We ran transition-state theory on rev-vdW-DF2//r2SCAN+rVV10 on the reaction Si-H* + Ru(PhEt)(Et-chd) → Si-Ru(PhEt)(Et-chd·H)* (Ru(PhEt)(Et-chd) = (1-ethyl-1,4-cyclohexadiene)(ethylbenzene)ruthenium) on (101) face of α-cristobalite (SiO2) bearing 4.9 silicon–hydrogen bonds per square nanometer (1.63 nm² cell, gas at 10 Pa) (remark: this method missed its lab check on sticking probabilities; a lower path may exist; with estimated vibrations) and found that its log10 of the rate constant of the reaction from the adsorbed state in s⁻¹ (250 °C) is -2.1.
When the reaction N-H* + HfCp(NMe2)3 → N-Hf(NMe2)3* + CpH (HfCp(NMe2)3 = (cyclopentadienyl)tris(dimethylamido)hafnium) on (2×1)-reconstructed Si(100) with each dimer capped by one NH2 and one H (NH2 groups all on the same side of the row) (1.18 nm² cell, gas at 10 Pa) is calculated with transition-state theory on optB88-vdW//r2SCAN+rVV10 (remark: r2SCAN+rVV10 missed its lab check on sticking probabilities; a higher saddle may lie on the way; crowded by its periodic images; with estimated vibrations), the log10 of the rate constant of the reaction from the adsorbed state in s⁻¹ (250 °C) is -2.5.
We ran transition-state theory on ωB97M-V//r2SCAN+rVV10 on the reaction O-H* + HfCl4 → O-HfCl3* + HCl at a full inhibitor layer of butanoic acid (bound by nPrCOOH + OH* → C4H7O2* + H2O; 5.0 per nm²) on amorphous HfO2 with 6.7 OH/nm² (1.19 nm² cell, gas at 10 Pa) (remark: not checked against measurements; a lower path may exist; from a constrained structure, not a true saddle; one patch of a glass that a learned potential made; with estimated vibrations) and found that its log10 of the rate constant of the reaction from the adsorbed state in s⁻¹ (250 °C) is -17.0.
When the reaction [C6H5N]H* + InCp → [C6H5N]In* + CpH (InCp = (cyclopentadienyl)indium) at a full inhibitor layer of aniline (bound by aniline + OH* → C6H6N* + H2O; 4.5 per nm²), less one molecule per cell, on amorphous Al2O3 with 7.2 OH/nm² (1.11 nm² cell, gas at 10 Pa) is calculated with transition-state theory on rev-vdW-DF2//r2SCAN+rVV10 (remark: not checked against measurements; one patch of a glass that a learned potential made; the slab has a lower form; with estimated vibrations), the log10 of the rate constant of the reaction from the adsorbed state in s⁻¹ (250 °C) is 0.0.